First-principles data

- Ba₂AmB₆O₁₂ (space group R3̄): HSE06 hybrid DFT theoretical Eg (direct) 1.45 eV
- PdC10N2H10Cl6 (space group P-1): r²SCAN+rVV10 K/G 3.12, longitudinal wave speed cL 3.09 km s⁻¹, transverse acoustic velocity 1.46 km s⁻¹, Debye sound velocity vD 1.65 km s⁻¹, ΘD 207 K, minimum phonon thermal conductivity 0.59 W/(m K)
- BaInSi (space group Imma): r2SCAN meta-GGA B0 43 GPa
- CaSc₂Po₄ (space group P2/m): HSE06 hybrid DFT theoretical VBM–CBM gap 0.64 eV
- Sr₂EuReO₆ (space group P2₁/c): r2SCAN meta-GGA net spin moment 0.80 μ_B/atom
- Mn2Au8In (space group C2/m): r2SCAN meta-GGA mean atomic volume 17.5 Å³ per atom
- TmTe₂ (space group P4/nmm): r²SCAN+rVV10 real part of the dielectric constant at a wavelength of 633 nm 5.2, imaginary dielectric function ε2(633 nm) 4.1
- MgAu₄Zn₂ (space group I4/mmm): r2SCAN meta-GGA R(450 nm) 72 %, R(550 nm) 80 %, R(633 nm) 81 %, R(650 nm) 81 %